Calculated properties

formula; symmetry; theory; formation enthalpy [eV atom⁻¹]
RhIr4Ga5; P4/mmm; DFT-r2SCAN; -0.5
La2Mg2Sb3; C2/m; r2SCAN+rVV10; -1.0
Tl2AgPdF6; I4/m; DFT-r2SCAN; -1.7
Ba2CeTcO6; Fm-3m; DFT-r2SCAN; -2.9
ScRhPdGa; I-4m2; DFT-r2SCAN; -0.9
Cs3Au2; Pnma; DFT-r2SCAN; -0.3
C22H26O6S; Amm2; r2SCAN+rVV10; -0.2
Li4ZrTiO6; C2; DFT-r2SCAN; -2.9